Formula & Space group & Method & Remark & Theoretical absorption threshold measured from the band-gap energy [eV] & Absorption threshold for vertical transitions at α = 10 μm⁻¹ [eV] & 589 nm absorption coefficient due to k-conserving transitions [per μm] & Limiting efficiency of a 0.5-micrometre-thick solar cell based on the direct absorption spectrum [%] \\
\hline
NaSr$_{3}$TaS$_{6}$ & R-3c & r2SCAN shifted to the HSE06 gap & - & 0.02 & 2.36 & 0.00 & 18.4 \\
Rb2Tm2PuS6 & C2/m & r2SCAN+rVV10 shifted to the HSE06 gap & 4f levels left out & 0.10 & 3.17 & 0.00 & 12.9 \\
NbO2 & P21/c & r2SCAN shifted to the HSE06 gap & - & 0.40 & 1.74 & 38 & 20.9 \\
Na$_{2}$PbUSe$_{4}$ & P2/m & r2SCAN+rVV10 shifted to the HSE06 gap & - & 0.37 & 2.64 & 0.083 & 13.7 \\